According to GGA-PBEsol, a (010)-oriented surface of CoNiB2 (cobalt nickel boride) [Amm2] (5.8 Å thin film) has a WF of 5.02 eV.

At the GGA-PBE level, the (0001) surface of β-Sn3N4 [P63/m] (8.6 Å film) shows a WF of 5.55 eV.

At the r²SCAN level, a film, in (11-20) orientation, of TiS (titanium sulfide) (approximately 8 Å thick) shows a WF of 3.66 eV.

At the PW91 level, ordered MnGa0.5Al0.5 (110) [Pmmm] (13.0 Å thin film) shows a WF of 4.40 eV.

At the r²SCAN level, ordered TaAs0.5P0.5 (100) [Imm2] (10.1 Å thin film) shows a WF of 4.79 eV.

According to GGA-PBE, a (001) film of In (about 9 Å thick, with Au for the outermost In) has a WF of 4.19 eV.

According to GGA-PBEsol, a (010)-oriented surface of CoNiSi2 (cobalt nickel silicide) [Pmn21] (10.3 Å thin film) has a WF of 4.99 eV.

According to GGA-PBE, intermetallic LiBeIrCu (110) [F-43m] (9.8 Å thin film) has a WF of 3.69 eV.

At the GGA-PBEsol level, the (10-10) surface of MoP [P63/mmc] (8.3 Å film) shows a WF of 4.82 eV.

At the GGA-PBE level, a (001)-oriented surface of RuNiGe2 (ruthenium nickel germanide) [P21] (9.5 Å thin film) shows a WF of 4.34 eV.

According to GGA-PBEsol, Y2CO (10-10) [R-3m] (4.0 Å thin film) has a WF of 3.19 eV.

According to LDA, ordered PtCd0.5Zn0.5 (110) [P4/mmm] (8.2 Å thin film) has a WF of 4.57 eV.

At the GGA-PBE level, rocksalt HfN (110) [Fm-3m] (8.0 Å thin film) shows a WF of 3.83 eV. Measurements on HfN (Fm-3m) find a work function of 3.7 eV.

At the MS2 level, alpha-Ga (010) (15.5 Å thin film) shows a WF of 4.57 eV. In experiments on Ga (Cmce), the work function is 4.19 eV.

According to GGA-PBEsol, intermetallic ZnIn2 (101) [I4/mcm] (4.2 Å thin film) has a WF of 4.10 eV.

According to GGA-PBE, the (100) surface of Pd2GeSi [Pmn21] (6.9 Å film) has a WF of 4.53 eV.

According to GGA-PBEsol, a (100)-oriented surface of TiMo2RuN2 (titanium molybdenum ruthenium nitride) [Imm2] (4.2 Å thin film) has a WF of 3.93 eV.

According to r²SCAN, Bi(S)[0] (next to 3 Bi, 2 In and 1 Sb) in a sheet of Bi2InSbS2Te4 (20 atoms per supercell) (remark: doubtful) has a WF of 5.11 eV.

According to LDA, rocksalt ZrN (001) (9.1 Å thin film) has a WF of 2.51 eV. Experimentally, ZrN (Fm-3m) has a work function of 3.9 eV.

At the GGA-PBE level, a (100)-oriented surface of SrAu2As2 (strontium gold arsenide) [P4/nmm] (6.8 Å thin film) shows a WF of 4.21 eV.

According to GGA-PBE, the (11-20) surface of GeSiCSn [R3m] (5.7 Å film) has a WF of 4.77 eV.

According to r²SCAN+SOC, a (100)-oriented surface of ThCu2Si2 (thorium copper silicide) [P4/nmm] (6.1 Å thin film) has a WF of 4.07 eV.

According to GGA-PBEsol, a (10-10)-oriented surface of TaMo3N4 (tantalum molybdenum nitride) [P-3m1] (4.9 Å thin film) has a WF of 4.40 eV.

According to GGA-PBE, a (010)-oriented surface of CoNiB (cobalt nickel boride) [Ima2] (7.4 Å thin film) has a WF of 3.94 eV.

At the GGA-PBEsol level, the (10-11) surface of AlB2-type NbB2 [P6/mmm] (4.2 Å film) shows a WF of 4.60 eV. Measurements on NbB2 (P6/mmm) find a work function of 3.65 eV (thermionic emission).

At the GGA-PBEsol level, Ta3CN2 (010) [Amm2] (9.2 Å thin film) shows a WF of 4.49 eV.

At the GGA-PBEsol level, the (100) surface of Sc2In2AlN5 [C2/m] (18.3 Å film) shows a WF of 5.12 eV.

At the GGA-PBE level, intermetallic CoFe (11-20) [R-3m] (5.1 Å thin film) shows a WF of 4.15 eV.

At the GGA-PBE level, a (110) film of Al (about 10 Å thick, with Ni for the outermost Al) shows a WF of 4.50 eV.

At the GGA-PBEsol level, a (001)-oriented surface of NbS2 (niobium sulfide) [I41/amd] (4.8 Å thin film) shows a WF of 4.94 eV.

According to LDA, a two-dimensional crystal of 2H-LaBr2 (layer number N = 1) has a WF of 4.30 eV.

At the GGA-PBEsol level, a (001)-oriented surface of Hf2NbN3 (hafnium niobium nitride) [Immm] (19.0 Å thin film) shows a WF of 3.55 eV.